Task: estimate the DFT-r2SCAN result for ruthenium at the titanium position in L12 Rh₃Ti (1-in-8 replacement).
Answer: unit-cell parameter a 3.822 Å, mean distance between the dopant and its 12 nearest neighbours 2.676 Å and lattice volume change on a per-atom basis -0.215 %

Task: estimate the DFT-HSE06 result for the (001) surface of K2IrBr6 (C2/m) (5.9 Å film).
Answer: ionization potential 6.74 eV

Q: What does r2SCAN+SOC give for a (100) slab of tetragonal BMo (No. 141) (6.2 Å thick layer)?
A: The work function is 4.33 eV.

Task: estimate the r2SCAN+rVV10 result for a (110) slab of monoclinic ClO₂SbSr (No. 11) (10.5 Å thick layer).
Answer: ionization potential 6.23 eV